compound; space group; case; functional; remark; result
Cd3 S3 Se2 Zn2; R3m; -; DFT-PBE; -; orientationally averaged effective hole mass (harmonic average) 0.271 m_0
GeSiO4; C2/m; (100) surface, 4.4 Å film; DFT (r2SCAN); -; surface formation energy 1.99 J/m2
Si; I-43m; substitutional P (site 2 of 4), 2.17% P-doped; DFT-PBE; -; "cell parameter a 10.10 Å; average distance from the dopant site to its 4 nearest neighbors 2.358 Å; per-atom volume change ΔV/V0 -0.593 %"
N1 Sc1; -; (001) film, film thickness ~14 Å; HSE03; -; ionisation energy 3.95 eV
Cd2 S2 Se1 Zn1; I-4m2; (100) surface, 8.1 Å thick film; vdW-DF-cx; doubtful: it includes the strain energy of another functional's geometry; surface formation energy 0.52 J/m2
WRuO4; P-421m; (100) surface, 7.1 Å film; DFT-PBE; -; electron affinity χ 5.67 eV
Si3C2Ge; I-4m2; -; DFT-PBE; -; electronic density of states near the Fermi level (within about 0.2 eV) 0.184 states/eV per atom
Al1 Ga1 In2 O6; R3; -; r2SCANh; -; calculated Eg 3.41 eV
SrCaSbI; P4/mmm; (110) surface, 13.2 Å film; HSE06+D4; -; electron affinity χ 2.94 eV
C3 Hf1 Nb1 Ta1; P3m1; Lu incorporated on the Hf sublattice, on 1 of 4 sublattice sites; PET-OMAD-S (machine-learned potential); -; substitutional energy 1.14 eV
CdZn2SSe2; Cm; (010) surface, 6.1 Å film; MACE-MPA-0 (machine-learned potential); -; surface formation energy 0.32 J/m2
Cu3 S3 Se1 Ta1; R3m; -; DFT (r2SCAN); -; cell volume per atom 21.2 Å^3/atom
Al1 In6; C2/m; (110) surface, 9.6 Å thick film; DFT-PBE; doubtful; electronic density of states near the Fermi level (within about 0.2 eV) 0.397 states/eV per atom
KCu4Se3; P4/mmm; Ba substituting for K, 1 in 4; DFT-PBEsol; -; electronic density of states near the Fermi level (within about 0.4 eV) 0.359 states/eV per atom
Mo1 S2 Se2 Ta1; P-6m2; neutral Ta-on-Mo antisite defect, 24 atoms/cell; PBE+D3(BJ); -; "average outward relaxation of the first-neighbor shell around the defect 0.031 Å; maximum atomic displacement in the host lattice 0.031 Å"
Heusler ScCu2In; -; (110) surface, 4.5 Å thick film; DFT-PBE; doubtful: it includes the strain energy of another functional's geometry; surface formation energy 1.24 J/m2